1. FeIrPd in P4/nmm: r2SCAN+SOC orbital moments (spins along c, Ir) -0.010 μB, orbital moments (spins along [1 −1 0], Fe) 0.082 μB, orbital moments (spins along [1 −1 0], Ir) 0.015 μB
2. LuO6RuSr2 double perovskite: r2SCAN+SOC orbital moments (spins along [1 0 0.72], Ru) -0.022 μB, orbital moments (spins along b, Ru) -0.022 μB